First-principles data

HfTiS₄ (C2/m), atomically thin sheet, 1-layer-thick film; HSE06+D3; electron affinity χ: 5.38 eV
Tl₂GeF₆(110) slab (Fm3̄m), 12.0 Å thin film; DFT-HSE06; electron affinity χ: 2.58 eV
CaHgBr₂(112̄0) slab (R3̄m), 8.3 Å thin film; MVS; electron affinity χ: 2.34 eV
MgPb₂SSe₂(010) slab (Imm2), 8.8 Å thin film; DFT (LDA); electron affinity χ: 3.86 eV
ScAlO₃(010) slab (P2₁/m), 9.7 Å thin film; HSE12s; electron affinity χ: 1.44 eV
BiSb₂GaSe₆ (Cm), atomically thin sheet, 2 ML; DFT (LDA) (remark: doubtful); electron affinity χ: 5.28 eV
rocksalt SrPo(001) slab, 6.8 Å thin film; PBEsol+SOC; electron affinity χ: 2.73 eV
Ga₅N₂As₂Sb(112̄0) slab (R3m), 7.4 Å thin film; WC; electron affinity χ: 3.73 eV